First-principles data

With PBEsol ΔSCF on HSE06 geometries, we obtain for an Al atom (bonded to 4 O at 1.77 to 1.87 Å and 1 Al at 2.80 Å; 1.9 Å from the defect's centre; 3.8 Å into the amorphous Al2O3 from the interface) at an O vacancy (charge 0; 4.2 Å into the amorphous Al2O3 from the interface) in a stack of amorphous ZrO2/amorphous Al2O3 heterostructure (remark: atoms' shifts narrowly missed their lab check; one small model of the interface; the frozen core made Al's shifts 12% off in test molecules) an Al 2p core-level shift (CLS) referenced to the same atom in the defect-free cell of -0.16 eV, an initial-state part of the defect-induced Al 2p BE shift (same atom, with vs. without the defect) of 0.19 eV and a final-state (screening) contribution to the Al 2p binding energy shift relative to the same atom in the defect-free structure of -0.35 eV.
Calculations on an Al atom (bonded to 4 O at 1.76 to 2.19 Å and 1 S at 2.16 Å; bonded to the added S; 3.1 Å into the amorphous Al2O3 from the interface) at an O vacancy with added S (charge 0; 5.3 Å into the amorphous Al2O3 from the interface) in a stack of amorphous Al2O3 on amorphous InGaZnO4 with r2SCAN ΔSCF on HSE06 geometries (remark: atoms' shifts narrowly missed their lab check; one small model of the interface; the frozen core made Al's shifts 12% off in test molecules) yield an Al 2p core-level shift (CLS) referenced to the same atom in the defect-free cell of -0.30 eV.
With HSE06 ΔSCF on r2SCAN geometries, we obtain for the (C_N + Zr_Al) complex in aluminum nitride (charge 0, atom: Al with 3 N at 1.90 Å and 1 C at 1.92 Å, 1.9 Å from the defect) (remark: such values missed their lab check, which had only other elements) a binding-energy shift of the Al 2p photoemission peak from its position in the defect-free material of -0.58 eV.
Calculations on an Al atom (bonded to 4 O at 1.73 to 1.85 Å; 2.5 Å from the defect's centre; 5.1 Å into the amorphous Al2O3 from the interface) at an O vacancy with added F (charge +1; 5.1 Å into the amorphous Al2O3 from the interface) in a stack of amorphous Al2O3/amorphous In3GaZn2O8 heterostructure with r2SCAN ΔSCF on HSE06 geometries (remark: atoms' shifts narrowly missed their lab check; one small model of the interface; the frozen core made Al's shifts 12% off in test molecules) yield an Al 2p XPS peak shift toward higher binding energy from the average position inside the amorphous Al2O3 before the defect is introduced of 0.49 eV.
With r2SCAN ΔSCF on HSE06+D3(BJ) geometries, we obtain for an Al atom (bonded to 4 O at 1.81 to 1.85 Å and 1 F at 2.04 Å; bonded to the added F; 3.0 Å into the amorphous Al2O3 from the interface) at an O dangling bond (backed by two Al) with F in place of the O (charge 0; 2.0 Å into the amorphous Al2O3 from the interface) in a stack of amorphous Al2O3 on monolayer MoS2 (remark: atoms' shifts narrowly missed their lab check; one small model of the interface; the frozen core made Al's shifts 12% off in test molecules) an Al 2p XPS peak shift toward higher binding energy from the average position inside the amorphous Al2O3 before the defect is introduced of 0.29 eV.
With r2SCAN ΔSCF, we obtain for an Al atom (bonded to 1 Cl at 2.24 Å and 8 Ti at 2.66 to 3.20 Å; bonded to the added Cl; 0.3 Å into the electrode from the electrode's outer plane) at Cl on O's site (1.9 Å into the amorphous HfO2 from the electrode's outer plane) in a stack of amorphous HfO2 layer between (001)-oriented Ti3AlC electrodes (remark: atoms' shifts narrowly missed their lab check; one small model of the interface; the stack's own moments are left out; the frozen core made Al's shifts 12% off in test molecules) an Al 2p core-level shift (CLS) referenced to the same atom in the defect-free cell of -0.28 eV.
Calculations on the (Al_Y + Si_Y) complex in cubic yttrium oxide (Ia-3) (charge +1, on the Y site with 6 O at 2.28 Å and the Y site with 6 O at 2.25 to 2.33 Å, atom: Al with 5 O at 1.84 to 2.07 Å, part of the defect) with PBEsol ΔSCF on r2SCAN geometries (remark: such values missed their lab check, which had only other elements) yield an Al 2p core-level shift with respect to Al_Y in the 0 charge state of 0.14 eV.
With HSE06 ΔSCF, we obtain for an Al atom (bonded to 4 O at 1.75 to 1.87 Å; 2.4 Å from the defect's centre; 0.1 Å into the amorphous Al2O3 from the interface) at an O vacancy with added H (charge +3; 1.6 Å into the amorphous Al2O3 from the interface) in a stack of amorphous Al2O3 on β-Ga2O3(-201) (remark: atoms' shifts narrowly missed their lab check; one small model of the interface; the glass has partly ordered; includes a wider rearrangement of the stack; atoms move off their sites; the passivant doesn't stay bonded at the defect; the frozen core made Al's shifts 12% off in test molecules) an Al 2p XPS peak shift toward higher binding energy from the average position inside the amorphous Al2O3 before the defect is introduced of 0.90 eV.
Calculations on an Al atom (bonded to 3 O at 1.81 to 1.90 Å, 1 C at 2.01 Å and 1 F at 2.15 Å; bonded to the added F; 1.0 Å into the amorphous Al2O3 from the interface at the C face (000-1) of 4H-SiC) at a C dangling bond (backed by three Si) with added F (charge 0; 0.4 Å into the 4H-SiC from the interface at the C face (000-1) of 4H-SiC) in a stack of Al2O3 on 4H-SiC(0001) with HSE06 ΔSCF (remark: atoms' shifts narrowly missed their lab check; one small model of the interface; includes a wider rearrangement of the stack; the frozen core made Al's shifts 12% off in test molecules) yield an Al 2p core-level shift (CLS) referenced to the same atom in the defect-free cell of 0.31 eV.
With PBEsol ΔSCF on HSE06 geometries, we obtain for an Al atom (bonded to 1 F at 1.71 Å and 4 O at 1.82 to 2.05 Å; bonded to the added F; 2.2 Å into the amorphous Al2O3 from the interface) at an As dangling bond (backed by one As, one Ga and one In) with added F (charge -1; spin moment 1 μB; 0.2 Å into the In0.5Ga0.5As from the interface) in a stack of overlayer of Al2O3 on (001)-oriented In0.5Ga0.5As terminated by arsenic atoms (remark: atoms' shifts narrowly missed their lab check; one small model of the interface; the alloy is an ordered stand-in; the mean of any spin-split line; the passivant doesn't stay bonded at the defect; the defect has rebonded away from its first site; the frozen core made Al's shifts 12% off in test molecules) an Al 2p XPS peak shift toward higher binding energy from the average position inside the amorphous Al2O3 before the defect is introduced of -0.84 eV.